{"compound": "GdAlSiO", "space_group": "R-3m", "method": "r2SCAN", "formation energy from the elements [eV/atom]": -1.71}
{"compound": "MoO2 (molybdenum dioxide)", "space_group": "P6_3/mmc", "method": "r²SCAN+rVV10", "K0 [GPa]": 112}
{"compound": "LuMgAu2Sn2", "space_group": "P-4m2", "system": "(111) surface", "method": "r2SCAN", "γ_surf [J/m^2]": 1.17}
{"compound": "Cr3Si-type Nb3Si", "method": "r²SCAN, from the Fermi surface", "average plasma frequency ωp [eV]": 3.94}
{"compound": "CdSn2I6", "space_group": "C2/m", "method": "HSE06", "hole Fermi surface complexity factor (HSE06)": 2.7, "hole mass mh along the lowest-mass direction with the HSE06 hybrid functional [mₑ]": 0.64, "maximum effective mass of holes over all directions with the HSE06 hybrid functional [mₑ]": 2.53, "minimum same-k energy spacing between the topmost valence band and the next near the valence band maximum in HSE06 [eV]": 0.33, "assured hole complexity factor calculated with the HSE06 hybrid functional": 2.7, "assured hole density-of-states effective mass (HSE06) [mₑ]": 2.33}
{"compound": "BaCaIn4As2P2", "space_group": "P-3m1", "method": "HSE06", "calculated band-gap energy [eV]": 0.68}
{"compound": "Pd8Zn7", "space_group": "Immm", "method": "r2SCAN", "net spin moment [μB per atom]": 0.00}
{"compound": "Fe3Al2Si3O12", "space_group": "Ia-3d", "system": "element: Fe", "method": "harmonic phonons (r²SCAN+U, with PBEsol+U's Born charges)", "1D u_rms(Fe) at 0 K (r2SCAN+U) [Å]": 0.0461, "1D u_rms(Fe) at 298 K (r2SCAN+U) [Å]": 0.086}
{"compound": "TaNb2Ga", "space_group": "P4_2/mmc", "method": "PBEsol", "formation energy from the elements [eV/atom]": -0.18}
{"compound": "Cs2NaIrF6", "space_group": "Fm-3m", "method": "r2SCAN", "mass density [g/cc]": 5.90, "ΔE vs. competing phases [meV/atom]": -16, "E_coh per atom [eV/atom]": 4.03}
{"compound": "Be2GeSiN4", "space_group": "Pmn2_1", "method": "r2SCAN", "r2SCAN-BTE κl ∥ a at room temperature [W/(m K)]": 93.03, "lattice thermal conductivity along the b axis at room temperature (BTE, r2SCAN) [W/(m K)]": 69.80, "lattice thermal conductivity along the c axis at room temperature (BTE, r2SCAN) [W/(m K)]": 83.97, "thermal-conductivity-weighted median phonon mean free path at room temperature from r2SCAN BTE calculations [nm]": 278.7, "isotopically pure average lattice thermal conductivity at room temperature (r2SCAN, BTE) [W/(m K)]": 95.94, "four-phonon scattering rate of heat-carrying phonons normalized to their total rate at room temperature (Boltzmann equation, r2SCAN functional) [%]": 1.0}
{"compound": "HgInGaTe4", "space_group": "P2_12_12_1", "method": "G0W0 with spin-orbit coupling", "calculated band-gap energy [eV]": 1.12}
{"compound": "KAu", "space_group": "P63/mmc", "method": "r²SCAN+rVV10", "net spin moment [μB per atom]": 0.00}
{"compound": "LiGa2Al3O8", "space_group": "P4_332", "method": "HSE06", "calculated minimum direct band gap [eV]": 5.95, "calculated band gap with SOC [eV]": 5.92}
{"compound": "Mg4HgCd2ZnSb16", "space_group": "I222", "method": "r²SCAN+rVV10", "shear modulus of elasticity [GPa]": 15, "Young's modulus of elasticity [GPa]": 39}
{"compound": "Tl2TaNb2S6", "space_group": "R32", "method": "r²SCAN+rVV10", "V/N [Å^3/atom]": 21.5}